Simulation summary

Crystal  Symmetry  System  Method  Result
Mo3Ti2Si3  C2/c, #15  Mn_{Ti}, 1 in 8  PBEsol  substitution energy 1.20 eV
orthorhombic CaGeO3 perovskite  -  Se_{O} (4-fold site), 1 in 24  HSE06  lattice constant a 5.297 Å; lattice constant b 7.729 Å; lattice constant c 5.301 Å; mean distance from the doped site to its 2 nearest neighbours 2.274 Å; change in volume per atom 5.078 %
ordered CdS0.8Te0.2  I-4m2, #119  -  r2SCAN+rVV10  volume 26.8 Å³/atom
ordered Rb2K4Sb0.5As0.5Bi  Imm2, #44  -  MACE-MPA-0+D3(BJ) (machine-learned potential)  energy of formation -0.35 eV/atom